First-principles data

HF-induced rupture of the Zn–O bond of Zn(OH)(H2O)2–OZn(OH)(H2O)2 in aqueous medium (cluster representing an oxide of In, Ga, Zn or Sn, like IGZO or ITO) (3 additional explicit water molecules, 1 M etchant, pathway in which the metal first binds the incoming group) was studied in ωB97M-V/C-PCM//B3LYP-D4 (remark: this method missed its lab check; the metal has fewer neighbors than in many solids, so may react far more easily than its film; the metal may hold too few waters; ωB97M-V's barriers on metals are below measured ones; forms with a further bridge, which can be much lower, were left out), where its ΔG‡(25 °C, largest rise from reactants or any earlier minimum) equals 27.0 kJ/mol and its log₁₀(k_TST/s⁻¹) per bond (25 °C, [etchant] = 1 M) equals 8.1.
the first intermediate in the aqueous cleavage of the Si-N bond of SiF3-N(SiH3)2 (a cluster model of silicon nitride) by F⁻ with NH4⁺ (3 further explicit waters, etchant at 1 mol/L, its parts already together, associative path; at this point: adduct) was studied in ωB97M-V/SMD//B3LYP-D4, where its Si-N Wiberg bond order (bond to the leaving group) equals 0.74, its IAO atomic charge at the Si centre equals 1.99 e and its IAO atomic charge on the departing N atom equals -1.34 e.
Within DLPNO-CCSD(T)/CBS//B3LYP-D4 plus ωB97M-V/SMD solvation, the aqueous-phase oxidation of SiH2(OH)-GeH3 (a cluster representing SiGe) at the Si-Ge bond by the HO2⁻ ion (stepwise oxidation mechanism, 3 additional explicit waters, etchant concentration 1 mol/L) (remark: this method missed its lab check) is found to have a Gibbs free energy of association of the separated reactants into the reactant complex at 25 °C of -14.2 kJ/mol, a Gibbs free energy of the first transition state (Si-O bond formation) relative to the separated reactants at 25 °C of 24.4 kJ/mol, a G_rel of the intermediate (adduct, 25 °C, separated reactants as reference) of -3.2 kJ/mol, a relative Gibbs energy of TS2 at 25 °C (forming Ge–O, breaking Si–Ge and O–O, transferring H, separated reactants = 0) of 6.0 kJ/mol and a Gibbs free energy of the product complex relative to the separated reactants at 25 °C of -463.7 kJ/mol.
the electron-attachment-induced fragmentation of vapor-phase AsFBr into AsF⁻ and neutral Br was studied in r2SCAN-D4//ωB97X-D3(BJ) (remark: not checked against measurements), where its thermochemical threshold E_th(0 K) equals 1.90 eV.
the SiGe cluster model Ge(GeH3)2(OH)-SiH3 in the intermediate state of its Ge–Si bond-breaking reaction with HF2⁻ in water (3 further explicit waters, etchant at 1 mol/L, direct path with no adduct; at this point: with the bond broken and a new group on the center) was studied in B3LYP-D4/C-PCM, where its germanium–silicon separation along the bond to the leaving group equals 3.977 Å, its interatomic distance between Ge and F in the new bond equals 1.829 Å and its angle between the newly bound group and the leaving group at the reaction center equals 171 degrees.
A C atom (bonded to 3 H and C; one of 4 alike) of intact adsorbed SiH3(NiPr2) on bare NiAl(110) surface (coverage 1.08 × 10¹⁴ cm⁻²) was studied in r2SCAN ΔSCF on r2SCAN+rVV10 geometries (remark: not checked against measurements; partly dissociated, with a bond stretched by over 18%), where its C 1s core-level shift in the initial-state approximation (referenced to C bonded to 3 H and C in gas-phase SiH3(NiPr2), with the pre-adsorption work function added) equals 0.82 eV.
gaseous MoF5(NHtBu) (name: (tert-butylamido)pentafluoromolybdenum) was studied in binary-encounter-Bethe (BEB) theory on Hartree-Fock orbitals with an ωB97M-V threshold (remark: not checked against measurements; Hartree-Fock's electronic state may differ from DFT's), where its electron-impact total ionization cross section (TICS) at 100 eV equals 18.9 Å², its electron-impact total ionization cross section (TICS) at 200 eV equals 16.6 Å², its electron-impact total ionization cross section (TICS) at 500 eV equals 10.6 Å² and its electron-impact total ionization cross section (TICS) at 1000 eV equals 6.62 Å².
SiF2 adsorbed on the Ir(111)(2×2)-O surface with O in fcc hollows at 1/4 ML (molecularly adsorbed at 0.98 per nm²) was studied in r2SCAN+rVV10 (remark: a bond of the surface opens), where its surface deformation energy equals 2.07 eV, its deformation energy of the adsorbate equals 0.02 eV, its E_int between the deformed adsorbate and surface equals -6.07 eV, its E_ads,nl (nonlocal dispersion part of the adsorption energy) equals -0.27 eV, its change in zero-point vibrational energy on adsorption equals 0.09 eV and its highest-frequency harmonic mode of the adsorbate equals 934 cm^-1.
antipolar o-Hf0.5Zr0.5O2 (Pbca) with 3.12% Mg cation substitution compensated by 1.56% vacancies on the O sublattice (polar-phase (111) in-plane lattice, ε_∥ = -3%, this phase in its lowest-energy epitaxial orientation, single quasirandom Zr16Hf15MgO63 supercell) was studied in HSE06 on r2SCAN+rVV10 geometries (remark: not checked against measurements), where its highest occupied state relative to that of the polar Pca2_1 film (anion alignment) equals -0.10 eV and its conduction-band-minimum shift from the polar Pca21 film's value, anion-aligned equals 0.10 eV.
Within HISS, a Si dangling bond (Si₂O back-bonds) near the interface of SiO2 with Si0.75Ge0.25(001) strained to the Si lattice (0.7 Å into the Si0.75Ge0.25 from interface 2, total charge -1, reaction: Si-H + H in a bond of the channel → bare Si + H2) (remark: one path at one site in one model; the bonds that change differ from those named; the same calculation in HSE06 missed its lab check) is found to have an energy of the initial state relative to the neutral dangling bond alone, H2 in the gas and an electron at the conduction edge of Si0.75Ge0.25 of -0.08 eV and an energy of the transition state relative to the neutral dangling bond alone, H2 in the gas and an electron at the conduction edge of Si0.75Ge0.25 of 1.14 eV.
the aqueous oxidation of the Si-Si bond of SiH(SiH3)2-SiH3 (a cluster model of silicon) by peracetic acid with HF (3 further explicit waters, etchant at 1 mol/L, its parts already together, one-step oxidation) was studied in r2SCAN-D4/SMD//B3LYP-D4 (remark: this method missed its lab check), where its ΔG‡(25 °C, largest rise from reactants or any earlier minimum) equals 81.5 kJ/mol and its common logarithm of the transition-state theory (TST) rate per bond per second with 1 molar pre-associated etchant at 25 °C equals -1.5.
Within transition-state theory on ωB97M-V//r2SCAN+rVV10, tetrakis(dimethylamido)hafnium adsorbed on a full inhibitor layer of (dimethylamino)trimethylsilane (bound by SiMe3(NMe2) → SiC4H12N* + CH3*; 0.9 per nm²) on bare noncrystalline Al2O3 (1.11 nm² slab cell, gas phase at 10 Pa) (remark: not checked against measurements; one patch of a glass that a learned potential made; with estimated vibrations) is found to have a log10(equilibrium coverage) of the molecularly adsorbed species at 250 °C, as a fraction of sites and with reactions neglected of -4.1.
Within ωB97M-V//ωB97X-D3(BJ), the gas-phase reaction HN(CH3)2 + Si(OCH3)(OSiH3)3 → CH3OH + Si(OSiH3)3(N(CH3)2) (second reactant: a molecular model of a methoxy group; surface modeled: silica) (remark: not checked against measurements) is found to have a ΔH_TS (298 K, singlet, step 2 of 2, vs. separated reactants) of 62.5 kJ/mol.
Within r2SCAN meta-GGA, a rhodium-on-silicon substitution in β-silicon nitride (net magnetization 1 μB (q = -2), 0 μB (q = -3), metastable geometry for q = -2) (remark: one charge is never the lowest (negative U); the spin is unsure; a lower electronic state was found; the carrier changes its orbital on the way; one vibration describes it poorly; such barriers missed their lab check, and real ones can be far lower) is found to have a ΔE_b for electron capture, q = -2 (classical, from potential energy curves along the configuration coordinate) of 0.01 eV, a Marcus barrier for electron capture in charge state -2 of 0.02 eV and a Marcus barrier for hole capture in charge state -3 of 0.94 eV.
Within binary-encounter-Bethe (BEB) theory on Hartree-Fock orbitals with an ωB97M-V threshold, gaseous TiCl4(SMe2) (name: tetrachloro(dimethyl sulfide)titanium) (remark: not checked against measurements; Hartree-Fock's electronic state may differ from DFT's) is found to have an electron-impact total ionization cross section (TICS) at 70 eV of 23.7 Å², an electron-impact total ionization cross section (TICS) at 100 eV of 23.0 Å², an electron-impact total ionization cross section (TICS) at 200 eV of 18.0 Å², an electron-impact total ionization cross section (TICS) at 500 eV of 10.4 Å² and an electron-impact total ionization cross section (TICS) at 1000 eV of 6.30 Å².
H3O⁺-assisted Si–O scission of Si(NH2)2(OH)-OSiH3 (SiON cluster model) by HF in water (explicit solvation by 3 extra waters, 1 molar etchant in preassociated form, associative channel, distinct from the lowest channel identified) was studied in LC-ωPBE-D3(BJ)/SMD//B3LYP-D4 (remark: this method missed its lab check; rough, as a constrained structure stands in for a saddle), where its ΔG‡(25 °C, largest rise from reactants or any earlier minimum) equals 43.2 kJ/mol.